First-principles data

According to r2SCAN, BaCuSF [P4/nmm, #129] has a ρ of 5.51 g/cc, an energy relative to competing phases of -7 meV per atom and a cohesive energy per atom of 4.72 eV/atom. According to r2SCAN, BaSr2AlO4F [I4/mcm, #140] has a ρ of 5.26 g/cc, an energy relative to competing phases of -11 meV per atom and a cohesive energy per atom of 5.75 eV/atom. At the r²SCAN+D4 level, WS2 [P31m, #157] shows a ρ of 7.36 g/cc and an energy relative to competing phases of 207 meV per atom. Experiment gives WS2 (C7, P63/mmc) a density of 7.5 g/cm³. According to r2SCAN, Y4Rh2N [P4/mmm] has a ρ of 6.81 g/cc, a cohesive energy per atom of 5.58 eV/atom and a DOS(EF) of 0.521 per eV per atom. At the r²SCAN+rVV10 level, TiO2 [Pmmn, #59] shows a ρ of 4.03 g/cc, an energy relative to competing phases of 69 meV per atom and a cohesive energy per atom of 6.85 eV/atom. As measured, TiO2 (phase not stated) has a density of 4.25 g/cm³ (theoretical density) and a cohesive energy of 458 kcal/mol (experimental atomization energy). According to r2SCAN, Ba3Ca4H12Cl2 [P-6, #174] has a ρ of 3.27 g/cc, an energy relative to competing phases of 66 meV per atom and a cohesive energy per atom of 3.09 eV/atom. According to r2SCAN, Ba16GdSc14AlO40 [Pm, #6] has a ρ of 5.38 g/cc, an energy relative to competing phases of 40 meV per atom and a cohesive energy per atom of 6.31 eV/atom. According to r²SCAN+rVV10, In8CAs7S31F [P1] has a ρ of 3.42 g/cc, an energy relative to competing phases of 118 meV per atom and a cohesive energy per atom of 3.39 eV/atom.